## NaBa3SbO6 (R-3c), v_Sb^{0} center, 44-atom cell
HSE results
theoretical maximum bandgap in the neighbourhood of the Fermi energy: 2.329 eV
theoretical electronic gap between occupied and empty levels: 1.274 eV
total spin magnetic moment of the cell: 5 Bohr magnetons
maximum spin magnetic moment on a single atom: 0.790 Bohr magnetons